We ran r2SCAN on ScY₃Zn₄ [R3̄m] and found that its calculated E_gap is 0.00 eV.

When AcCs₂I₆Na [Fm3̄m] is calculated with HSE06, the calculated E_gap is 4.65 eV.

When Sr2Ga2Sn3 [C2/m] is calculated with r2SCAN, the calculated E_gap is 0.00 eV.

When Ni₃O₁₆P₄Ti [Pm] is calculated with r²SCAN+U, the calculated E_gap is 0.00 eV.